Simulation summary

Crystal & Space group & Functional & C$_{abs}$/V of a small sphere in water (400–700 nm) [μm²/μm³] & C$_{abs}$/V of a small sphere in water (700–1350 nm) [μm²/μm³] \\
\hline
ZrNbGa$_6$ & No. 123 & r2SCAN & 6.3 & 3.2 \\
Y$_2$TaIr$_3$ & No. 194 & r2SCAN & 12 & 5.5 \\